First-principles data

* KYGeSe3 (P2_1/m): r2SCAN+rVV10 nearest neighbours (Ge–Se) 2.45 Å, nearest neighbours (Y–Se) 2.82 Å, nearest neighbours (K–Se) 3.28 Å
* Rh2In2Ga (Immm): DFT (r2SCAN) formation energy -0.52 eV/atom
* Y6RhBi2 (P-62m): r2SCAN+rVV10 states at the Fermi level per eV per atom of its element (Y 4d) 0.61, states at the Fermi level per eV per atom of its element (Rh 4d) 0.19, states at the Fermi level per eV per atom of its element (Bi 6s) 0.013, states at the Fermi level per eV per atom of its element (Bi 6p) 0.071
* Ba3SrSn2 (Ibam): DFT (r2SCAN) distance to the next valence band 0.00 eV
* Hf3Mo2Pd (Cmmm): DFT (r2SCAN) field gradient Vzz (Mo) -4.80 ×10²¹ V/m², field gradient's asymmetry (Mo) 0.48, quadrupole coupling size (Mo) 2.55 MHz, highest NQR line (Mo) 0.735 MHz, field gradient Vzz (Pd) 10.0 ×10²¹ V/m², field gradient's asymmetry (Pd) 0.21
* CaAtF (P4/nmm): r2SCAN+rVV10 distance to the next valence band 0.00 eV
* Au2Zn (Cmcm): DFT (r2SCAN) unscreened plasma energy of free electrons 7.55 eV, least unscreened plasma energy over polarisations 6.88 eV, plasmonic quality −ε1/ε2 at 633 nm 1.8, sunlight absorbed by an opaque piece 22 %, daylight through a 10 nm film 35 %, width of hyperbolic range 0.00 eV
* Sr3IrZn (Pmmn): DFT (r2SCAN) calculated band gap with spin-orbit coupling 0.00 eV
* Rb3Cd2MnBr9 (P-3m1): r2SCAN+U+rVV10 electron mass (in the ab plane) 0.23 m_e, electron mass (along c) 0.25 m_e
* Pd12Au6Sn (R-3): DFT (r2SCAN) formation energy -0.19 eV/atom
* SrCa7Mn6Al2O20 (P1): hybrid DFT (HSE06) calculated band gap 1.95 eV
* ScPt2 (I4_1/amd): DFT (r2SCAN) mean Bader basin volume (Sc) 9.6 Å³, mean Bader basin volume (Pt) 19.7 Å³
* Ti3GaC (C2/m): DFT (r2SCAN) absorption of a small sphere in water (400 to 700 nm) 14 μm²/μm³, absorption of a small sphere in water (700 to 1350 nm) 6.5 μm²/μm³
* ScPtGe (Pnma): DFT (r2SCAN) electrons per atom (filled shells, Sc 3d) 1.8, band centre from the Fermi level (filled shells, Sc 3d) -2.44 eV, electrons per atom (filled shells, Pt 5d) 9.0, band centre from the Fermi level (filled shells, Pt 5d) -4.09 eV, electrons per atom (filled shells, Ge 4s) 1.4, band centre from the Fermi level (filled shells, Ge 4s) -9.48 eV
* CaRh6SiSb3 (P-6m2): DFT (r2SCAN) elastic constant (C11) 262 GPa, elastic constant (C12) 123 GPa, elastic constant (C13) 130 GPa, elastic constant (C33) 240 GPa, elastic constant (C44) 83.4 GPa
* RbK2Rh3F12 (R-3m): DFT (r2SCAN) electrons per atom (filled shells, Rb 4p) 6.0, band centre from the valence band top (filled shells, Rb 4p) -8.55 eV, electrons per atom (filled shells, K 3p) 6.0, band centre from the valence band top (filled shells, K 3p) -11.90 eV, electrons per atom (filled shells, Rh 4d) 7.1, band centre from the valence band top (filled shells, Rh 4d) -2.07 eV
* Cs2RbRuO4 (C2): DFT (r2SCAN) electron mass (at 3° from the normal to the ab plane) 3.7 m_e, electron mass (along b) 7.7 m_e, electron mass (at 3° from a) 11 m_e
* Ca4MgIn3 (R-3m): DFT (r2SCAN) field gradient Vzz (Mg) -0.12 ×10²¹ V/m², field gradient's asymmetry (Mg) 0.00, quadrupole coupling size (Mg) 0.573 MHz, highest NQR line (Mg) 0.172 MHz
* KAgZnCl5 (C2/c): r2SCAN+rVV10 electrons per atom (filled shells, K 3p) 6.0, band centre from the valence band top (filled shells, K 3p) -11.67 eV, electrons per atom (filled shells, Ag 4d) 9.5, band centre from the valence band top (filled shells, Ag 4d) -3.11 eV, electrons per atom (filled shells, Zn 3d) 10, band centre from the valence band top (filled shells, Zn 3d) -5.47 eV
* Nb2RhZn (Pmmm): DFT (r2SCAN) calculated band gap 0.00 eV
* LaMg2Ni (Cmcm): DFT (r2SCAN) formation energy -0.21 eV/atom
* ZnWO4 (C2/c): r2SCAN+SOC valence spin splitting 0.00 meV, valence spin splitting coefficient α 0.00 eV Å, conduction spin splitting 0.00 meV, conduction spin splitting coefficient α 0.00 eV Å
* Pd5In2Ge (Pbam): DFT (r2SCAN) mean Bader basin volume (Pd) 17.1 Å³, mean Bader basin volume (In) 15.2 Å³, mean Bader basin volume (Ge) 13.6 Å³
* RbGeSbO5 (Pna2_1): hybrid DFT (HSE06) calculated least direct gap 4.31 eV, calculated band gap with spin-orbit coupling 4.31 eV, calculated least direct gap with spin-orbit coupling 4.31 eV
* CaZn2(AsO4)2·4H2O (Pc): DFT (r2SCAN) electrons per atom (filled shells, Zn 3d) 9.9, band centre from the valence band top (filled shells, Zn 3d) -3.71 eV, electrons per atom (filled shells, H 1s) 0.4, band centre from the valence band top (filled shells, H 1s) -6.37 eV, electrons per atom (filled shells, As 4s) 0.5, band centre from the valence band top (filled shells, As 4s) -8.30 eV
* In(TeO3)F (P21/c): r2SCAN+rVV10 electron mass within layers 1.7 m_e, electron density of states mass 2.3 m_e, effective density of conduction states at 300 K 8.5e+19 per cm³, distance to the next conduction band 0.26 eV, hole mass 4.7 m_e, hole mass within layers 4.2 m_e
* CuCrSnS4 (Imma), 119Sn Mössbauer spectroscopy: DFT (r2SCAN) isomer shift against CaSnO3 or SnO2 (Sn) 1.33 mm/s, quadrupole splitting (Sn) 0.19 mm/s, field gradient Vzz (Sn) -2.33 ×10²¹ V/m², field gradient's asymmetry (Sn) 0.20
* Y2Hf3Ge4 (P4_12_12): DFT (r2SCAN) mean Bader basin volume (Y) 16.0 Å³, mean Bader basin volume (Hf) 16.3 Å³, mean Bader basin volume (Ge) 25.7 Å³
* La3Rh4Pb13 (Pm-3n): DFT (r2SCAN) nearest neighbours (Rh–Pb) 2.76 Å, nearest neighbours (Pb–Pb) 3.14 Å, nearest neighbours (La–Pb) 3.53 Å
* CaRuO3 (Pnma): DFT (r2SCAN) plasma frequency 2.42 eV, rms Fermi velocity 2.59 ×10⁵ m/s, resistivity times mean free path 25.0 ×10⁻¹⁶ Ω m², lowest plasma frequency 2.29 eV, highest plasma frequency 2.57 eV, resistivity times mean free path along best axis 23.0 ×10⁻¹⁶ Ω m²
* Sr2Rh3IrGa4 (P-4m2): DFT (r2SCAN) unscreened plasma energy of free electrons 3.48 eV, least unscreened plasma energy over polarisations 2.28 eV, lowest plasmon 13.09 eV, plasmonic quality −ε1/ε2 at 633 nm 0.42, sunlight absorbed by an opaque piece 38 %, daylight through a 10 nm film 27 %
* CsLiSnS2 (C2/m): r2SCAN+rVV10 mean Bader charge (Cs) 0.80 e, mean Bader charge (Li) 0.87 e, mean Bader charge (Sn) 0.86 e, mean Bader charge (S) -1.27 e